MnFeZn4 in P4/mmm, -0.8% uniaxial strain along [100] | r²SCAN | net moment 1.1 μB/atom